crystal  symmetry  system  theory  result
ZrTa₂N₄  Cmcm, no. 63  neutral point defect Ta_Zr, 42-atom host supercell  HSE06  density of states within about 0.4 eV of the Fermi level 0.217 states/eV per atom
ordered ZrTe₀.₅Se₀.₅  Amm2, no. 38  -  HSE06  density of states within about 0.4 eV of the Fermi level 0.315 states/eV per atom; shear modulus (Hill average) 70.64 GPa; Young's modulus (Hill average) 175.6 GPa; highest zone-centre vibration of the computed cell 230.3 cm⁻¹; Poisson's ratio (Hill average) 0.243; longitudinal speed of sound in a polycrystal 5.279 km/s
Ca₃Mg₇Ag₄  C2/m, no. 12  point defect Zn_Mg (site 4 of 4), substituted fraction x = 1/21  LDA  density of states within about 0.4 eV of the Fermi level 0.528 states/eV per atom
MnSb₂  Pa3̄, no. 205  (111) surface, t_film = 7.5 Å  PBEsol  density of states within about 0.4 eV of the Fermi level 0.646 states/eV per atom; spin polarisation near the Fermi level -8.76 %; largest spin moment on one atom 3.402 μB
LaCoAs₂  P4/nmm, no. 129  neutral point defect V_La, 32-atom host supercell  r²SCAN  density of states within about 0.4 eV of the Fermi level 0.555 states/eV per atom; spin polarisation near the Fermi level 5.86 %; net spin moment of the cell 6.635 μB; largest spin moment on one atom 0.870 μB
Hf₃Ti₄N₇  R3̄m, no. 166  point defect Pb_Hf (site 2 of 2), 16.7% Pb-doped  PBEsol  density of states within about 0.4 eV of the Fermi level 0.325 states/eV per atom
Ta₃WSe₈  Cm, no. 8  -  rVV10  density of states within about 0.4 eV of the Fermi level 0.501 states/eV per atom; shear modulus (Hill average) 27.64 GPa; Young's modulus (Hill average) 69.63 GPa; Poisson's ratio (Hill average) 0.260
A15 Nb3Al  Pm-3n  Au substituting for Nb, 1 in 24  rev-vdW-DF2  density of states within about 0.4 eV of the Fermi level 1.054 states/eV per atom
Hf8C3N3S2  P-3m1  neutral C vacancy (site 2 of 2), 48-atom cell  HISS  density of states within about 0.4 eV of the Fermi level 0.221 states/eV per atom
ordered ZrSiTe₀.₅Se₀.₅  P4mm, no. 99  point defect Ge_Si, substituted fraction x = 1/8  HSE06  density of states within about 0.4 eV of the Fermi level 0.128 states/eV per atom
MoPt₆Pd  P4/mmm, no. 123  -  PBEsol  density of states within about 0.4 eV of the Fermi level 0.965 states/eV per atom
TaW₃S₇Se  Pm, no. 6  -  GFN1-xTB (tight binding)  density of states within about 0.4 eV of the Fermi level 0.410 states/eV per atom